Simulation summary

Within r2SCAN, Ni3Fe in R-3m is found to have a net magnetic moment μ of 1.22 μB/atom. Measurements on Ni3Fe (Cu3Au type, Pm-3m) find a saturation moment per atom of 1.2 μB (ordered, approximate).

Within SevenNet-l3i5 (machine-learned potential), Sr4As2O in I4/mmm, tetragonal is found to have a cell volume per atom of 28.1 Å³/atom.